According to PBEsol, ZnTe (P6_422) (-1.2% biaxial strain in the (11-20) plane) has a reciprocal of the direction-averaged inverse hole effective mass of 0.099 m_0, a strain energy per atom of 2.559 meV atom⁻¹ and an avg. in-plane stress (+ = tension) of -1.270 GPa. In the lab, unstrained ZnTe (F-43m) shows a hole mass of 0.65 m_e (298 K).
At the MACE-MPA-0 (machine-learned potential) level, SiGe8C (R3m) (remark: without LO-TO splitting) shows a highest Γ-point phonon frequency of 469 1/cm.